Calculated properties

- O8 Si1 Sn6 (I-4m2), Na-for-Sn substitution, 1 in 12: mBJ (remark: doubtful: the moment doesn't fit the electron count, so bands are partly filled on this k-mesh) M_tot per cell 0.762 μB, max. atomic spin moment ms 0.085 μB
- Ge1 Mn2 Si1 Y1(100) slab (I4mm), 3.9 Å film: HSE06 calculated bandgap 0.00 eV
- LiTlHgTe2 (C2/m), (001) surface, 9.1 Å film: r²SCAN+SOC IP 4.77 eV
- As1 Nb1 Se5 (P21/m): rVV10 calculated bandgap 0.00 eV
- Sn2Si4C5Ge (P2), neutral Si interstitial, 24-atom cell, from the pure elements: PBEsol defect formation enthalpy ΔHf 4.34 eV
- orthorhombic silicon(IV) selenide, Mn-for-Si substitution, 1 in 12: r²SCAN+D3(BJ) energy of substitution 0.54 eV
- stannite Cu2HgGeS4 (I-42m): SOGGA calculated electronic gap between occupied and empty levels 0.076 eV
- lead zirconium oxide (PbZrO3) (P21/c), (110)-oriented surface, 8.7 Å film: PBEsol IP 4.98 eV
- Al3 Hf2 Pt3 Zr1 (Amm2): r2SCAN (remark: doubtful: the cell and its end members may not have kept one structure) mixing energy relative to HfPtAl and ZrPtAl in the P-62m structure -4.193 meV atom⁻¹
- Ir1 V7 (I4/mmm), neutral Ir-on-vanadium antisite (site 1 of 3), 32-atom cell, V-rich: HSE06 (remark: doubtful: it includes the strain energy of another functional's geometry) defect formation enthalpy ΔHf 1.24 eV
- Br6 Mo1 Rb1 (R-3m): HSEsol max. atomic spin moment ms 0.928 μB
- C1 Sb2 Ta2 (R-3m), freestanding sheet, 3 layers: HSE06+D3(BJ) (remark: doubtful) WF 4.44 eV
- brookite TiO2 (Pbca), (010) surface, 9.2 Å film: HSE06 IP 9.03 eV [experiment: TiO2 (phase not stated): ionisation energy = 7.3 eV]
- CsMg4Bi3 (P4/mmm), neutral O interstitial, 32-atom cell: HISS calculated largest Eg near the Fermi energy 0.725 eV, calculated electronic gap between occupied and empty levels 0.725 eV
- Ca1 Sc2 Zn9 (C2/m): mBEEF average DOS within approximately ±0.4 eV of the Fermi level 0.538 states/eV per atom
- MgWRh6 (P4/mmm), Al substituting for Mg, 1 in 4: HSE06 average DOS within approximately ±0.4 eV of the Fermi level 0.495 states/eV per atom
- CsRb2Ag3Bi2 (R-3m): MS2 calculated bandgap 1.19 eV
- As2 Cd1 Na4(11-20) slab (R-3m), 7.7 Å film: HSE06 IP 3.91 eV
- fergusonite gadolinium orthotantalate (C2/c), Hf-for-Gd substitution, 1 in 4: r2SCAN M_tot per cell 20 μB, max. atomic spin moment ms 6.916 μB
- WMoSeTe3 (Pmn21), sheet, 1 layer: HSE06 (remark: doubtful) electron affinity 3.82 eV
- Sc6 Si1 Zn5 (Cmmm), neutral Sc-on-Zn antisite (site 2 of 3), 36-atom cell, from the pure elements: PBEsol defect formation enthalpy ΔHf 1.61 eV
- Co2 Fe1 Pt1 (P4/mmm), neutral Co-on-Pt antisite, 32-atom cell, from the pure elements: PET-OMat-S (machine-learned potential) defect formation enthalpy ΔHf 0.58 eV
- Ti2GeO6 (P42/mnm), Sb substituting for Ti, 1 in 8: r²SCAN+D3(BJ) (remark: doubtful) M_tot per cell 0.259 μB, max. atomic spin moment ms 0.100 μB
- CaPb3O2Po2 (Imma): r2SCAN mixing energy relative to Pb2OPo and Ca2OPo in the P4/nmm structure 71.21 meV atom⁻¹
- Pd5Al2 (C2/c), (001) surface, 7.1 Å film: AM05 WF 4.44 eV
- PtNi3GeSi3 (R3): PBEsol+DMFT maximum PM-phase persistent d-shell moment 0.000 μB, largest instantaneous d-shell magnetic moment 0.961 μB
- Hf4 Ni1 Sn1(101) slab (P4/mcc), 4.2 Å film: HSE06 (remark: doubtful: it includes the strain energy of another functional's geometry) surface formation energy 1.67 J/m^2
- Ca1 N1 Ni1 P1(100) slab (P4/nmm), 10.9 Å film: PBEsol surface formation energy 1.41 J/m^2
- lanthanum orthotantalate (LaTaO4) (I41/a), (101)-oriented surface, 14.6 Å film: PBEsol IP 5.24 eV
- Mo2 S5 Se3 Sn2 (Cm), freestanding sheet, 2 layers: HSE06+D3 calculated bandgap 0.72 eV
- BaNiSnGe2 (I4mm), (100) surface, 6.9 Å film: BEEF-vdW WF 3.67 eV
- B3 C5 Ce4 (Pmm2): optB86b-vdW (remark: doubtful: it includes the strain energy of another functional's geometry) heat of formation -0.38 eV/atom